single In atom on free-standing monolayer 1H-WSe2 with a V_WSe3 vacancy complex (one W and three neighbouring Se, cut from the upper face), where the adatom comes to rest after approaching the upper face
functional: r2SCAN+rVV10
shortest In-Se distance: 3.24 Å